We ran PBEsol on orthorhombic FeSeS (100) [Pmn21, #31] (film 8.6 angstroms in thickness) (remark: doubtful) and found that its mean distance to the nearest neighbour is 2.171 Å, its distance between the film's outermost nuclei is 7.138 Å and its shortest distance between two atoms is 2.069 Å.

We ran PBE on Cd incorporated on the Na sublattice (CdNa) (4-fold site) in tetragonal Na6PbO5 [I4mm, #107] (doped with 5.56% cadmium) and found that its lattice constant a is 7.880 Å, its lattice constant c is 5.669 Å, its mean distance from the doped site to its 4 nearest neighbours is 2.228 Å and its change in volume per atom is 2.030 %.